Crystal	Symmetry	Theory	Result
monoclinic BaSnNb2O8	C2/m	r²SCAN	ΔE_f -2.68 eV atom⁻¹
monoclinic Sr3Rh2Bi4	C2/m	r2SCAN+rVV10	C46 6.9 GPa
Rb2Pt3S4	Fmmm	r2SCAN+rVV10	ratio of bulk modulus to shear modulus 2.77; longitudinal acoustic velocity 2.72 km/s; transverse wave speed c_T 1.34 km/s; mean sound speed 1.51 km/s; θ_D 155 K; minimum phonon thermal conductivity 0.36 W/(m·K)
monoclinic Y4Al5Si2	P2/m	r²SCAN	absorption cross section per unit volume of a small sphere in water from 400 to 700 nm 14 μm²/μm³; absorption cross section per unit volume of a small sphere in water from 700 to 1350 nm 5.8 μm²/μm³
rhombohedral K2YInCl6	R3	r2SCAN + spin-orbit coupling	spin-orbit-induced spin splitting in the valence band 0.00 meV; spin splitting of the conduction band 46 meV; CB spin-splitting coefficient α 0.34 eV Å
SrRhAs	I41md	r²SCAN	absorption cross section per unit volume of a small sphere in water from 400 to 700 nm 26 μm²/μm³; absorption cross section per unit volume of a small sphere in water from 700 to 1350 nm 7.5 μm²/μm³
orthorhombic ScPd3Au2	Cmmm	r²SCAN	mean atoms-in-molecules (AIM) charge on Sc 1.71 e; mean atoms-in-molecules (AIM) charge on Pd -0.29 e; mean atoms-in-molecules (AIM) charge on Au -0.42 e
monoclinic Pd3Au2Ga2	C2/m	r²SCAN	calculated band gap 0.00 eV
RbTl3Br6	P21/c	r2SCAN+rVV10	hole effective mass at 7° from the normal to the bc plane 1.7 m0; m_h* (∥ b) 2.2 m0; m_h at 7° to [001] 5.5 m0
orthorhombic CsRbPb2F6	Amm2	r²SCAN	calculated band gap 3.95 eV
monoclinic Ca3Cu2In3	C2/m	r²SCAN	shortest Cu–Cu distance 2.60 angstrom; shortest Cu–In distance 2.63 angstrom; shortest Ca–Cu distance 2.80 angstrom; shortest Ca–In distance 3.24 angstrom
trigonal KInNbCl6	P-31c	r2SCAN+rVV10	niobium site moment 0.66 μ_B